Σ = 9 (114) symmetric tilt boundary about [1-10] in bcc tungsten decorated with interstitial phosphorus, P at one atom per 0.21 nm² of GB, loading along the GB normal at 0 K, no Poisson relaxation, 34-site bicrystal cell, narrowest dimension 4.5 Å, GB separation 13 Å, strain from clean bicrystal length L0, σ > 0 in tension / DFT (PBEsol) / axial stress at an applied strain of 0%: -14.9 GPa / axial stress at an applied strain of 3%: -0.9 GPa / axial stress at an applied strain of 6%: 10.6 GPa / axial stress at an applied strain of 9%: 18.8 GPa / axial stress at an applied strain of 12%: 26.2 GPa / axial stress at an applied strain of 13.5%: 29.0 GPa